Simulation summary

[r²SCAN] In5BN5P in No. 8: electronic density of states near the Fermi level (within about 0.4 eV) = 0.036 states/eV per atom
[WC] Y3RhAgPdGa3 in No. 174, +0.75% [11-20] uniaxial strain: electronic density of states near the Fermi level (within about 0.2 eV) = 0.799 states/eV per atom
[LDA] TaCoNiAl5 in Pmm2, on the lattice of TaNbNiAl5: electronic density of states near the Fermi level (within about 0.2 eV) = 0.509 states/eV per atom
[MS-B86bl] V5Mo3 in P4/mmm, +2.4% uniaxial strain along [001], other dimensions held: electronic density of states near the Fermi level (within about 0.2 eV) = 1.122 states/eV per atom
[MACE-MPA-0 (machine-learned potential)] LiMnPO in No. 51: Hill shear modulus = 15.55 GPa, modulus of elasticity (Hill average) = 42.46 GPa, maximum zone-centre vibrational frequency of the computational cell = 606.5 cm^-1, Voigt-Reuss-Hill Poisson ratio ν_VRH = 0.365, longitudinal sound velocity vl (polycrystalline) = 4.891 km/s, aggregate shear-wave velocity VS = 2.255 km/s
[r²SCAN] chromium titanium aluminum carbide in No. 194, +2% [0001] uniaxial strain: electronic density of states near the Fermi level (within about 0.4 eV) = 0.508 states/eV per atom, spin polarisation near the Fermi level = 29.03 %, largest atomic spin magnetic moment = 1.525 μ_B
[HSE] Li4HF3 in Pm-3m: theoretical E_gap = 8.63 eV
[LDA] Hf2FeIr in P4/mmm: magnetic moment = 0.18 μB/atom